Calculated properties

1. Si(100)-(2×1) with H-Si-Si-H surface dimers, reaction Si-H* + SiH2I2 → Si-SiH2I* + HI (ligand exchange on a hydrogen-ended surface), A = 1.18 nm² per surface cell: transition-state theory on rev-vdW-DF2//r2SCAN+rVV10 (remark: not checked against measurements) base-10 logarithm of the per-site rate (s⁻¹, per free site) of barrier crossing from the gas at 1 Torr and 100 °C -14.0, base-10 logarithm of the per-site rate (s⁻¹, per free site) of barrier crossing from the gas at 1 Torr and 200 °C -10.8, base-10 logarithm of the per-site rate (s⁻¹, per free site) of barrier crossing from the gas at 1 Torr and 300 °C -8.8, base-10 logarithm of the per-site rate (s⁻¹, per free site) of barrier crossing from the gas at 1 Torr and 400 °C -7.3, base-10 logarithm of the rate constant (s⁻¹) at 100 °C, with the adsorbed state as the initial state -6.1, base-10 logarithm of the rate constant (s⁻¹) at 200 °C, with the adsorbed state as the initial state -2.0
2. bare α-quartz SiO2(0001), closed by siloxane bridges, etch step (*O)4Si + HF(g) → (*O)3SiF + *OH (HF breaking the Si-O back bond), surface area of 1.44 nm² per cell: transition-state theory on RPBE//r2SCAN+rVV10 (remark: r2SCAN+rVV10 missed its lab check on barriers; a higher saddle may lie on the way) log10 of the rate per empty site in s⁻¹ for gas-phase reactant at 1 Torr crossing the barrier at 25 °C -37.0, log10 of the rate per empty site in s⁻¹ for gas-phase reactant at 1 Torr crossing the barrier at 250 °C -20.3, log10 of the rate per empty site in s⁻¹ for gas-phase reactant at 1 Torr crossing the barrier at 600 °C -11.3
3. Si0.5Ge0.5(100)-(2×1), with one Cl on each dimer atom, etch step (*Ge)(*GeCl)(*Si)SiCl + HCl(g) → (*GeCl)(*Si)SiCl2 + *GeH (HCl breaking the Si-Ge back bond), 1.22 nm² cell: transition-state theory on rev-vdW-DF2//r2SCAN+rVV10 (remark: r2SCAN+rVV10 missed its lab check on barriers; one random arrangement of the alloy) log10 of the rate per empty site in s⁻¹ for gas-phase reactant at 1 Torr crossing the barrier at 25 °C -19.8, log10 of the rate per empty site in s⁻¹ for gas-phase reactant at 1 Torr crossing the barrier at 250 °C -10.1, log10 of the rate per empty site in s⁻¹ for gas-phase reactant at 1 Torr crossing the barrier at 600 °C -4.8, base-10 logarithm of the forward rate constant in s⁻¹ at 25 °C, with the adsorbed state as the initial state -13.0